crystal	symmetry	method	bulk resistivity times mean free path along the axis where the product is largest [×10⁻¹⁶ Ω m²]	current spin polarization [%]
Zr2RuZn3	R-3m	r²SCAN	13.9	-7